- Y4Al4O11 (space group Pm): r2SCAN (remark: signs depend on the cell's orientation) piezoelectric coefficient d31 -0.5 pC/N, piezoelectric coefficient d32 -0.1 pC/N, piezoelectric coefficient d33 0.5 pC/N, piezoelectric coefficient d35 -0.5 pC/N